First-principles data

| Crystal | Case | Theory | Remark | ¹¹⁵In quadrupolar coupling constant C_Q [MHz] |
|---|---|---|---|---|
| low-density a-InGaZnO4 (ρ = 4.75 g/cm³) | In atom (bonded to 5 O; 2.55 Å from the defect) at interstitial H (charge -1; as a hydroxyl; nearest metals Ga at 2.3 Å, In at 2.6 Å, Zn at 3.0 Å, Ga at 3.1 Å and In at 3.1 Å) | HSE06 on r2SCAN geometries | such values missed their lab check, which had only other elements; a learned potential made the glass; metals trap two of the electrons, and in HSE06 such forms are almost never as stable as charge +1 | -227 |